{"formula": "alpha-aluminium oxide", "case": "Y_Al center", "xc": "DD-RSH-CAM", "remark": "the carriers may be the host's own; a charge may not be stable; the host's gap may be too wide", "ε(2+/+) − Ev [eV]": 0.81, "Ec − ε(2+/+) [eV]": 9.17}
{"formula": "CCHCHC on O-precovered Ir(111) (5.8 O/nm²)", "case": "supercell area of 1.03 nm²", "xc": "rev-vdW-DF2", "nearest-neighbour C_ads–Ir_surf distance [Å]": 2.00, "maximum C-C bond length within the adsorbate [Å]": 1.48, "internal C-H bond length of the adsorbate [Å]": 1.09}
{"formula": "(Zn, Ti)-codoped w-AlN with Zn on 4.17% and Ti on 4.17% of cation sites", "case": "zero stress, one Al44Zn2Ti2N48 SQS supercell, best unconstrained minimum-energy path found for switching 48 f.u.", "xc": "HSE06 on r2SCAN+rVV10 geometries", "theoretical E_gap (at the transition state) [eV]": 4.01}
{"formula": "indium gallium zinc oxide", "sg": "R3m", "case": "Nb_In center, modeled as ordered, 1 x 10^20 defects per cm^3 of charge +2, ignoring phonon scattering by free carriers, mean over all directions", "xc": "HSE06 (partly with r2SCAN force constants) + T-matrix and Boltzmann transport", "remark": "the same calculation in r2SCAN missed its lab check on dopants that give free carriers; the defect's scattering is probably a little low; the change in the bonds probably reaches beyond the atoms calculated; the real, disordered material conducts heat much less well", "phonon thermal conductivity at 200 K [W/m-K]": 32.4, "phonon thermal conductivity at 400 K [W/m-K]": 14.9, "phonon thermal conductivity at 600 K [W/m-K]": 9.78}
{"formula": "the reaction SiFI2* → SiI2* + F* on Si-terminated NbSi2(10-12)", "xc": "harmonic transition-state theory on rev-vdW-DF2", "remark": "this method missed its lab check on barriers; the surface itself rearranges", "log10 kb (s⁻¹ per site, unit coverages) at 300 °C": 8.5}
{"formula": "OH-terminated amorphous HfO2 (6.7 OH nm⁻²)", "case": "reaction [C5H7O2]* + HfCp2Cl2 → Cl* + [C5H7O2]Hf(C5H5)2Cl* (HfCp2Cl2 = dichlorobis(cyclopentadienyl)hafnium) at a full inhibitor layer of acetylacetone (enol) (bound by Hacac + OH* → C5H7O2* + H2O; 3.3 per nm²), less one molecule per cell,, surface cell area 1.19 nm², p = 10 Pa", "xc": "transition-state theory on optB88-vdW//r2SCAN+rVV10", "remark": "not checked against measurements; one patch of a glass that a learned potential made; with estimated vibrations", "Ea(from adsorbed state, 250 °C) in the Arrhenius rate law [eV]": 1.08, "log10 of the rate constant from the adsorbed state in s⁻¹ at 250 °C": 3.0, "log10 of the reverse rate constant in s⁻¹ at 250 °C": 8.2, "log10 of the forward rate per site in s⁻¹ at 250 °C, ignoring the reverse reaction": -3.5}
{"formula": "beta-gallia", "case": "nearest-neighbor Li_Ga–Li_Ga pair, ground-state configuration in each charge state", "xc": "HSE06", "remark": "not checked against measurements", "formation energy change ΔE_form of the defect in charge state 0 for a -1.5% hydrostatic change in cell volume [meV]": 122, "formation energy change ΔE_form of the defect in charge state 0 for a +1.5% hydrostatic change in cell volume [meV]": -135, "formation enthalpy change of the defect in charge state 0 with -2% equibiaxial strain in the (001) plane [meV]": 547, "formation enthalpy change of the defect in charge state 0 with +2% equibiaxial strain in the (001) plane [meV]": -615, "formation energy relative to the unstrained crystal at -1% strain under [100] uniaxial stress, defect charge 0 [meV]": 204, "formation energy relative to the unstrained crystal at +1% strain under [100] uniaxial stress, defect charge 0 [meV]": -201}
{"formula": "ruthenium metal", "sg": "P6_3/mmc", "case": "vacancy-trapped boron", "xc": "r2SCAN+rVV10 on rescaled r2SCAN geometries", "remark": "not checked against measurements", "log₁₀ cv for 50% B trapping at 100 °C (cv in vacancies per host atom)": -28.5, "log₁₀ cv for 50% B trapping at 400 °C (cv in vacancies per host atom)": -16.6, "log₁₀ cv for 50% B trapping at 800 °C (cv in vacancies per host atom)": -11.1}
{"formula": "α-cristobalite SiO2(101) with a single-silanol density of 4.9 nm⁻²", "case": "gain peak (mostly the C-N stretch of N bonded to C and Mo) in the infrared difference spectrum (after less before, reacting groups only, field normal to the surface, 20 cm-1 line width) of the step O-H* + Mo(NtBu)2(NMe2)2 → O-Mo(NtBu)2(NMe2)* + HNMe2, 1.6 nm² surface cell", "xc": "r2SCAN+rVV10", "remark": "such values missed their lab check in r2SCAN+rVV10; the product may have lower forms", "ω_harm [cm-1]": 1263}
{"formula": "intermediate in the gas-phase ligand metathesis ScBr3 + AlH(CH3)2 → ScHBr2 + Al(CH3)2Br", "case": "singlet, with both the reactant and the product bonds", "xc": "ωB97X-D3(BJ)", "scissile Sc–Br bond distance [Å]": 2.54, "MBO of the Sc–Br bond that breaks in the reaction": 0.72, "scissile Al–H bond distance [Å]": 1.71, "MBO of the Al–H bond that breaks in the reaction": 0.43, "Sc–H distance (bond formed in the reaction) [Å]": 1.92, "Mayer bond order (MBO) of the Sc–H bond created during the reaction": 0.52}
{"formula": "β-Si3N4(0001), surface coverage 6.0 NH2 nm⁻² and 6.0 NH nm⁻²", "case": "reaction N-H* + SiCl4 → N-SiCl3* + HCl (first ligand exchange), 1.50 nm² supercell", "xc": "transition-state theory on ωB97M-V//r2SCAN+rVV10", "remark": "r2SCAN+rVV10 missed its lab check on barriers; a lower path may exist", "log rate (base 10, s⁻¹ per free site) with the gas at 1 Torr as the initial state, at 100 °C": 3.4, "log rate (base 10, s⁻¹ per free site) with the gas at 1 Torr as the initial state, at 200 °C": 2.8, "log rate (base 10, s⁻¹ per free site) with the gas at 1 Torr as the initial state, at 300 °C": 2.4, "log rate (base 10, s⁻¹ per free site) with the gas at 1 Torr as the initial state, at 400 °C": 2.1, "log10 of the rate constant in s⁻¹ from the adsorbed state at 100 °C": 10.6, "log10 of the rate constant in s⁻¹ from the adsorbed state at 200 °C": 11.1}
{"formula": "Si0.5Ge0.5(100)-p(2×2) (clean, asymmetric-dimer model)", "case": "surface Si atom (bonded to 2 Si and Ge, and to I of the adsorbate; 0.6 Å below the adsorbate-free surface's top heavy atom) beside reacted SiH2I2 (split into H2ISi (on Ge and Si) and I (on Si)), surface coverage 0.82 nm⁻²", "xc": "r2SCAN+rVV10", "remark": "one random arrangement of the alloy; other products may be lower", "bond distance R(Si–Si) [Å]": 2.36, "internuclear distance of the silicon-germanium bond [Å]": 2.47, "d(Si–I_ads) [Å]": 2.49}
{"formula": "a-SiO2 with OH:Si = 1:6 (Si36O75H6 cell)", "case": "reaction Si-O + H2 → Si-H + H-O of one molecule with one Si-O bond, lowest located in a site search for this bond type", "xc": "r2SCAN on r2SCAN+rVV10 geometries", "remark": "barely checked against measurements; the glass is a bond-switching model; probably about 0.2 eV too low, to judge by coupled cluster on molecules", "reaction barrier measured from the free molecule and the empty glass [eV]": 2.12}
{"formula": "H/Si(110) (1 H on each first-layer Si)", "case": "reaction Si-H* + SiMe3(NMe2) → Si-SiMe3* + HNMe2 (SiMe3(NMe2) = (dimethylamino)trimethylsilane), surface cell area 1.25 nm²", "xc": "rev-vdW-DF2//r2SCAN+rVV10", "remark": "r2SCAN+rVV10 missed its lab check on barriers; a higher saddle may lie on the way; the saddle covers only part of the step", "reaction barrier from the adsorbed state [eV]": 1.57, "energy of the transition state with respect to the separated reactants [eV]": 1.13}
{"formula": "gas-phase reaction Ga(NEt2) → Ga + NEt2", "xc": "CCSD(T)//PBE0-D3(BJ)", "remark": "not checked against measurements", "bond dissociation enthalpy (BDE) at 298 K [kJ/mol]": 306.6}
{"formula": "clean (111) surface of copper", "case": "reaction HfCp(NMe2)3 → C11H22HfN3* + H* (by C-H scission; HfCp(NMe2)3 = (cyclopentadienyl)tris(dimethylamido)hafnium) at a full inhibitor layer of 1,3-dimethylimidazol-2-ylidene (bound by IMe → C5H7N2* + ½ H2; 3.4 per nm²), surface cell area 1.48 nm²", "xc": "r2SCAN+rVV10", "remark": "the inhibitors move aside, over an unknown barrier", "Bader charge of the reacting Cu atom at the transition state [e]": -0.03, "Bader charge of the reacting C atom at the transition state [e]": 0.41, "Bader charge of the reacting H atom at the transition state [e]": -0.24}
{"formula": "C-type scandium(III) oxide", "case": "nearest-neighbor v_O–v_Sc pair, ground-state configuration in each charge state", "xc": "HSE06", "remark": "not checked against measurements", "defect relaxation volume in charge state -2 at EF = E_VBM [Å^3]": 7.0, "defect relaxation volume in charge state -2 at EF = E_CBM [Å^3]": 4.4}
{"formula": "gas-phase reaction SeH(NEt2) → SeH(NHEt) + C2H4", "xc": "CCSD(T)//PBE0-D3(BJ)", "remark": "not checked against measurements", "reaction enthalpy at 298 K [kJ/mol]": 81.1}
{"formula": "W substituting for Al at the (101)[010] symmetric tilt grain boundary in θ-CuAl2", "case": "number of solute atoms per unit GB area = 4.34 nm⁻²", "xc": "LAK + Landauer transport", "remark": "the same calculation in r2SCAN missed its lab check on pure metals' clean boundaries; a lower structure of the clean boundary exists; may not be converged", "increase in resistance-area product over the clean boundary [fΩ m²]": 1.11, "specific resistance [fΩ m²]": 1.78, "mean reflection coefficient for electrons [%]": 63.1, "Landauer G/A [×10¹⁵ S/m²]": 0.3533}
{"formula": "amorphous InGaZnO_x (In/Ga/Zn molar ratio 2/3/1)", "case": "O atom (neighbours Ga at 1.82 Å (which has 4 O), In at 2.10 Å (6 O), In at 2.17 Å (3 O); 2.78 Å from the defect) at an O vacancy holding one H (charge 0; as H on metal; the missing O was bonded to 2 Ga and 1 Zn; nearest metals Zn at 2.1 Å, In at 2.1 Å, In at 2.5 Å, Ga at 3.2 Å and Ga at 3.6 Å)", "xc": "r²SCAN", "remark": "a learned potential made the glass; this form is never the stable one in HSE06", "local s spin magnetization inside the PAW sphere [electrons]": 0.007, "p-orbital spin population in the atom's PAW sphere [electrons]": 0.050}
{"formula": "FeSi-type RuSi", "sg": "P213", "case": "Br on Si's site", "xc": "HSE06", "remark": "a further charge may be stable; this method missed its lab check", "lowest stable charge state q [e]": 0.00}
{"formula": "the reaction CCHCO* → CHC* + CO* on Co(0001)", "xc": "optB88-vdW//rev-vdW-DF2", "remark": "the same calculation in rev-vdW-DF2 missed its lab check", "ETS − EIS, with the adsorbed reactant as initial state [eV]": 0.57}
{"formula": "Ca single atom on defective free-standing 1H-WS2 monolayer with a four-atom vacancy (1 W + 3 neighbouring S) cut from the upper side", "case": "at the highest point of the minimum-energy path through the sheet", "xc": "r2SCAN+rVV10", "energy cost of deforming the sheet [eV]": 1.96}
{"formula": "gas-phase DEA reaction AlOF2 + e⁻ → AlF2⁻ + O", "xc": "ωB97M-V//ωB97X-D3(BJ)", "remark": "not checked against measurements", "thermochemical onset at 0 K [eV]": 2.56}
{"formula": "boron-assisted abstraction MoO2Br2* + B* → MoO2Br* + BBr* on Mo(110) precovered with 23.2 B per nm²", "case": "supercell area of 1.12 nm²", "xc": "r2SCAN+rVV10//rev-vdW-DF2", "remark": "the same calculation in rev-vdW-DF2 missed its lab check on clean surfaces' barriers; only an estimate, as no saddle converged; it binds differently on the clean surface", "difference in gas-referenced transition-state energy between the covered and clean surfaces (covered − clean) [eV]": 3.64}
{"formula": "InP", "sg": "F-43m", "case": "under a constant hydrostatic pressure of 8 GPa, in tension along [111], other stresses relaxed, stress and strain counted from the hydrostatic state", "xc": "r²SCAN", "transverse strain along [1-10] at 1% tensile strain [%]": -0.3, "transverse strain along [1-10] at 2.5% tensile strain [%]": -0.7, "transverse strain along [1-10] at 5% tensile strain [%]": -1.4, "transverse strain along [1-10] at 7.5% tensile strain [%]": -2.1, "transverse strain along [1-10] at 10% tensile strain [%]": -2.7, "transverse strain along [1-10] at 12.5% tensile strain [%]": -3.1}
{"formula": "the Si adatom on Ca/Si-terminated CrB-type CaSi(001)", "case": "ideal cut", "xc": "RPBE", "remark": "the same calculation in r2SCAN missed its lab check on pure metals' adatoms; a lower path may exist; this ideal face wouldn't be stable in equilibrium", "energy barrier to migration at right angles to [100] [eV]": 1.54}
{"formula": "Hf0.5Zr0.5O2:Tb (12.5 cat%) in the monoclinic P21/c phase with compensating V_O on 3.12% of sites", "case": "no applied stress, one SQS realization with cell contents Hf14Zr14Tb4O62", "xc": "r2SCAN+rVV10", "remark": "not checked against measurements", "isotropic aggregate bulk modulus, (KV + KR)/2 [GPa]": 184, "modulus of rigidity (Hill average) [GPa]": 88}
{"formula": "wurtzite ZnO with Mg on 16.7% of the cation sites", "case": "(0001) film at -3% biaxial strain, one quasi-random Zn40Mg8O48 cell", "xc": "r2SCAN+rVV10", "mean Born effective charge of zinc at right angles to the c axis [e]": 2.00, "mean Z*33 of Zn (3 ∥ c) [e]": 2.14, "mean Born effective charge of magnesium at right angles to the c axis [e]": 1.91, "mean Z*33 of Mg (3 ∥ c) [e]": 1.94, "mean Born effective charge of oxygen at right angles to the c axis [e]": -1.99, "mean Z*33 of O (3 ∥ c) [e]": -2.10}
{"formula": "entrance-channel complex of the gas-phase RhCl(CO)2 + N2H4 → Rh(NH2)2Cl(CO)2 oxidative addition", "case": "in the singlet electronic state", "xc": "ωB97M-V//ωB97X-D3(BJ)", "remark": "not checked against measurements", "ΔH(298 K) relative to separated reactants [kJ/mol]": -159.7}
{"formula": "rhodium silicide", "sg": "Pnma", "case": "V_Rh–N complex, N coordinated by 3 Si and 1 Rh", "xc": "r²SCAN", "net Bader charge of nitrogen [e]": -2.13, "V_Bader(N) [Å^3]": 12.8}
{"formula": "the aqueous cleavage of the Hf-O bond of Hf(OH)3-OZr(OH)3 (a cluster model of doped or mixed HfO2) by H2O2 (keeping its O-O bond)", "case": "3 further explicit waters, etchant at 1 mol/L, a path on which the metal first binds the new group", "xc": "ωB97M-V/SMD//B3LYP-D4", "remark": "this method missed its lab check; the metal has fewer neighbors than in many solids, so may react far more easily than its film; the metal may hold too few waters; ωB97M-V's barriers on metals are below measured ones; forms with a further bridge, which can be much lower, were left out", "contribution of the gas-phase electronic energy to Δ‡G at T = 25 °C [kJ/mol]": 36.9, "solvation contribution to the Gibbs free energy of activation (implicit solvent, 25 °C) [kJ/mol]": 23.7, "zero-point vibrational energy (ZPVE) contribution to the Gibbs energy of activation at 25 °C [kJ/mol]": -4.7, "thermal enthalpy contribution to the Gibbs free energy of activation at 25 °C [kJ/mol]": -1.8, "entropic barrier −TΔS‡ at 25 °C [kJ/mol]": 3.1}